At the hybrid DFT (HSE06) level, a Hf_Pb^× center (site 1 of 2) in lead hafnium tin oxide Pb2HfSnO6 [R3, no. 146] (periodic cell with 30 atoms) shows a theoretical largest energy gap near the Fermi level of 2.922 eV and a theoretical electronic gap between occupied and empty levels of 2.922 eV.